compound  symmetry  case  theory  remark  result  lab value
platinum  -  at p = 4.5 GPa  PBEsol  -  average DOS within approximately ±0.2 eV of the Fermi level 1.726 states/eV per atom; average Fermi velocity 4.467 10⁵ m/s; isotropically averaged Drude plasma energy 9.027 eV; direction-averaged ρλ 3.407 10⁻¹⁶ Ω m²  Pt (Fm-3m) at ambient pressure: plasma energy = 5.1 eV
HfZrN2  C2  -  PBEsol  -  average DOS within approximately ±0.4 eV of the Fermi level 0.307 states/eV per atom  -
AlInNSb  Cm, monoclinic  biaxially strained by -2% in the (010) plane  PET-MAD-S 1.6 (machine-learned potential)  -  volume per atom 19 Å³ per atom  -
ordered Mg$_{0.5}$Zn$_{0.5}$O  Pmn2$_{1}$, orthorhombic  -  HSE06@PBE  -  calculated band gap 3.5 eV  Mg0.5Zn0.5O (alloy): band gap = 4.5 eV (film)
rock salt tantalum monocarbide  -  -  LDA  -  E$_{form}$ -0.7 eV per atom  formation enthalpy = -146.5 kJ/mol (298 K)
LiNbO3-type FeTiO$_{3}$  -  -  PBE  -  largest atomic spin magnetic moment 3.609 μB  FeTiO3 (R-3): ordered moment = 4 μB (for Fe, approximate, neutron diffraction)
VCrCl6  -  sheet, +1% uniaxial strain in its plane, at right angles to a shortest lattice vector  PBE  -  largest atomic spin magnetic moment 2.714 μB  -
Al$_{4}$GaInN$_{6}$  Cm, monoclinic  -  PET-OMAD-S+D3(BJ) (machine-learned potential)  -  E$_{form}$ -1.1 eV per atom  -
AlAgCoTi  P4mm, tetragonal  -  EAM (force field)  doubtful: it relaxed to a cell whose proportions differ from the given one's by over 8%  volume per atom 16 Å³ per atom  -
CrMoSr$_{2}$O$_{6}$  P4/mmm, tetragonal  -  LDA  not the ground state  magnetic moment 0.2 μ_B/atom  -
tetragonal strontium magnesium tungstate  -  biaxially strained by -1.2% in the (001) plane  PBE  doubtful  reciprocal of the direction-averaged inverse hole effective mass 2.076 m_e  -
HfNbO8Ti2  Cm  -0.75% equibiaxial strain in (001)  PBEsol  -  volume per atom 13 Å³ per atom  -
ordered HfSn$_{0.5}$Si$_{0.5}$O$_{4}$  I$\bar{4}$m2, tetragonal  -  PBE  -  volume per atom 12 Å³ per atom  -
iron disilicide  P4/mmm, tetragonal  -  RPBE  -  E$_{form}$ -0.3 eV per atom  formation enthalpy = -77.8 kJ/mol (tetragonal)
FeCrCN  P3m1, trigonal  biaxially strained by -0.8% in the (0001) plane  LDA  -  average DOS within approximately ±0.2 eV of the Fermi level 0.646 states/eV per atom; average Fermi velocity 2.424 10⁵ m/s; spin polarisation near the Fermi level -17.45 %; largest atomic spin magnetic moment 1.432 μB  -
InTlAs$_{2}$  P4/mmm, tetragonal  -  SCAN  -  average DOS within approximately ±0.2 eV of the Fermi level 0.372 states/eV per atom; average Fermi velocity 8.194 10⁵ m/s  -
RbB$_{2}$C$_{6}$  Amm2, orthorhombic  -  PW91  doubtful: it includes the strain energy of another functional's geometry  E$_{form}$ -0.1 eV per atom  -
Co$_{5}$Pd  P$\bar{6}$m2, hexagonal  biaxially strained by -1.2% in the (11$\bar{2}$0) plane  PBE  -  average DOS within approximately ±0.2 eV of the Fermi level 0.917 states/eV per atom; spin polarisation near the Fermi level -65.72 %; largest atomic spin magnetic moment 1.754 μB; strain-induced change in total energy 3.669 meV atom⁻¹; avg. in-plane stress (+ = tension) -4.166 GPa  -
CoPd2NiGe4  Pm  +2% biaxial strain in the (001) plane  r²SCAN+rVV10  -  average DOS within approximately ±0.2 eV of the Fermi level 0.316 states/eV per atom  -
Sn$_{2}$SbNbO$_{6}$  Pmm2, orthorhombic  -  PBE  -  average DOS within approximately ±0.2 eV of the Fermi level 0.235 states/eV per atom  -
Sn$_{2}$CoAu  P3m1, trigonal  biaxially strained by +1.5% in the (0001) plane  r2SCAN  -  lattice parameter a 4.170 Å; c-axis lattice parameter 15.74 Å; volumetric mass density 10.37 g cm⁻³; average nearest-neighbor distance 2.596 Å; minimum first-shell distance around Co 2.365 Å; maximum distance from Co to its first-shell neighbors 2.691 Å  -
Ga$_{3}$Mn$_{5}$  P6$_{3}$/mcm, hexagonal  -  WC  doubtful: it includes the strain energy of another functional's geometry  E$_{form}$ 0.0 eV per atom  -
strontium dioxide  Cmcm, orthorhombic  -  PBE0@PBE  -  calculated band gap 5.3 eV  -
MnScNaO$_{4}$  Imma, orthorhombic  -  r2SCAN  -  magnetic moment 0.4 μ_B/atom  -